First-principles data

Task: estimate the PET-OMAD-S (machine-learned potential) result for Cd3PbSnSe2Te3 (C2) (remark: doubtful: the cell and its end members may not have kept one structure).
Answer: ΔH_mix relative to Pb4SnSe2Te3 (Imm2) and Cd4SnSe2Te3 (Imm2) 6.198 meV per atom